Calculated properties

## YAG (Y3Al5O12), temperature: 600
Boltzmann equation in r²SCAN results
avg. lattice thermal conductivity (LTC) at 600 K with the r2SCAN meta-GGA: 5.1 W/(m·K)
lattice thermal conductivity along the least conductive direction at 600 K (BTE, r2SCAN): 5.09 W/(m·K)
ratio of largest to smallest principal lattice thermal conductivity at 600 K from the phonon Boltzmann equation at the r²SCAN level: 1.00
r2SCAN BTE mode-averaged phonon linewidth normalized by frequency at 600 K: 2.78 %
Wigner coherence term as a fraction of the total lattice thermal conductivity at 600 K (r2SCAN, Boltzmann transport): 27.62 %

## alpha-quartz SiO2 (P3_221, No. 154), temperature: 600
Boltzmann equation in r²SCAN results
avg. lattice thermal conductivity (LTC) at 600 K with the r2SCAN meta-GGA: 3 W/(m·K)
lattice thermal conductivity along the least conductive direction at 600 K (BTE, r2SCAN): 2.55 W/(m·K)
ratio of largest to smallest principal lattice thermal conductivity at 600 K from the phonon Boltzmann equation at the r²SCAN level: 1.55
r2SCAN BTE mode-averaged phonon linewidth normalized by frequency at 600 K: 4.10 %
Wigner coherence term as a fraction of the total lattice thermal conductivity at 600 K (r2SCAN, Boltzmann transport): 25.00 %

## alpha-Al2O3 (R-3c), temperature: 600
Boltzmann equation in r²SCAN results
avg. lattice thermal conductivity (LTC) at 600 K with the r2SCAN meta-GGA: 15.9 W/(m·K)
lattice thermal conductivity along the least conductive direction at 600 K (BTE, r2SCAN): 15.47 W/(m·K)
ratio of largest to smallest principal lattice thermal conductivity at 600 K from the phonon Boltzmann equation at the r²SCAN level: 1.07
r2SCAN BTE mode-averaged phonon linewidth normalized by frequency at 600 K: 1.70 %
Wigner coherence term as a fraction of the total lattice thermal conductivity at 600 K (r2SCAN, Boltzmann transport): 7.00 %

## Ba2La2Nd2Mg3HfTa2O18 (P2_1/c, No. 14), temperature: 600
Boltzmann equation in r²SCAN results
avg. lattice thermal conductivity (LTC) at 600 K with the r2SCAN meta-GGA: 1.45 W/(m·K)
r2SCAN BTE mode-averaged phonon linewidth normalized by frequency at 600 K: 7.37 %
Wigner coherence term as a fraction of the total lattice thermal conductivity at 600 K (r2SCAN, Boltzmann transport): 52.78 %